DFT results

1. thallium indium fluoride (TlInF₃) (space group C2/m), (010) facet, slab thickness = 8.7 Å: HISS calculated band gap 3.61 eV
2. intermetallic Pt₈Sn (space group I4/mmm), (110) facet, slab thickness = 11.8 Å: optB88-vdW density of states within about 0.2 eV of the Fermi level 1.134 states/eV per atom
3. D0c Pt₃Al, Pd-on-Al substitution (PdAl), 1 in every 8 substituted: HSE06 substitution energy 3.97 eV
4. CuZn₂P₂O₈ (space group P-1), (001) facet, slab thickness = 12.3 Å: r2SCAN ionization energy 7.61 eV
5. intermetallic Ag₄Cu₃Al (space group R3m): PBEsol density of states within about 0.2 eV of the Fermi level 0.290 states/eV per atom, shear modulus (Hill average) 42.20 GPa, Young's modulus (Hill average) 114.1 GPa, elastic constant C11 196.1 GPa, elastic constant C12 100.4 GPa, elastic constant C13 87.55 GPa
6. intermetallic LaPtSn₂ (space group P2₁/m), Zr-on-La substitution (ZrLa) (15-fold site), 1 in every 8 substituted: vdW-DF-cx density of states within about 0.4 eV of the Fermi level 0.387 states/eV per atom
7. HfPt9Zn2 (space group P4/mmm): r2SCAN+SOC density of states within about 0.4 eV of the Fermi level 0.661 states/eV per atom
8. Cu₂MnSiS₄ (space group I-42m), (100) facet, slab thickness = 10.6 Å: HSE06 calculated band gap 1.31 eV